DFT results

We ran PBE0@PBE on CaMgPI in No. 160 and found that its theoretical bandgap is 3.4 eV.